Calculated properties

| formula | case | theory | remark | result |
|---|---|---|---|---|
| (10-10) face of GaN with one F adsorbed on each topmost Ga site and one H on each topmost N site | etch step *GaF + HCl(g) → *GaF-Cl + H (on 1 N) (HCl splitting its H-Cl bond), 0.99 nm² supercell | HSE06-D3(BJ)//r2SCAN+rVV10 | not checked against measurements; other bonds change too | energy of the same dissociation relative to the separated reactants, product in its lowest-energy structure found even if bonded otherwise than in the equation 0.20 eV |
| pristine In0.5Ga0.5As(110) | etch step *AsH + HF(g) → F (on 1 Ga) + *AsH-H (HF splitting its H-F bond; once the site has reacted with 1 HF), 1.46 nm² supercell | RPBE//r2SCAN+rVV10 | not checked against measurements; other bonds change too; the alloy is an ordered stand-in | energy of the same dissociation relative to the separated reactants, product in its lowest-energy structure found even if bonded otherwise than in the equation -0.39 eV |
| clean GaP(110) surface | etch step *PH + HF(g) → F (on 1 Ga) + *PH-H (HF splitting its H-F bond; once the site has reacted with 1 HF), surface unit cell of 1.25 nm² | r2SCAN+rVV10 | not checked against measurements; other bonds change too | overall reaction energy of the same dissociative step from non-interacting reactants to the most stable final state found (which may not be bonded as written) -0.73 eV |
| anatase TiO2(001) fluorinated with 4.7 terminal F nm⁻² | etch step HCl(g) → Cl (on 1 Ti) + H (on 1 O), with the surface's Ti-F formed (HCl splitting its H-Cl bond, starting over Ti and O), surface unit cell of 1.28 nm² | r2SCAN+rVV10 | not checked against measurements; other bonds change too | overall reaction energy of the same dissociative step from non-interacting reactants to the most stable final state found (which may not be bonded as written) -0.75 eV |